DFT results

Within r2SCAN+U, CoNi₃O₆ (space group #146) is found to have a max. atomic moment of 1.45 μ_B, a magnetization of 0.39 T, an abs((N_↑ − N_↓)/(N_↑ + N_↓)) at EF of 100 % and an energy of the lowest non-ferromagnetic order relative to the ferromagnetic state of 38 meV per magnetic atom.